Calculated properties

compound, functional, shear modulus (VRH average) [GPa], isotropic Young's modulus in the Voigt–Reuss–Hill (VRH) scheme [GPa], C11 [GPa], C12 [GPa], C44 [GPa], maximum zone-centre vibrational frequency of the computational cell [cm^-1]
B3 magnesium telluride, PET-OMAD-S (machine-learned potential), 9.02, 25.18, 46.77, 37.42, 13.97, 273.3